First-principles data

Calculations on AuTa₃O₈ [Ibam] with r²SCAN yield a compression modulus of 217 GPa.

With r2SCAN+rVV10, we obtain for ZnH₂Se₂O₈ [P2₁/c] a compression modulus of 41 GPa.

Calculations on Sr₄GaSn₃ [Pmm2] with r2SCAN+rVV10 yield a compression modulus of 37 GPa.

With r2SCAN+U, we obtain for CsCrV₂O₇ [P2/c] a compression modulus of 69 GPa.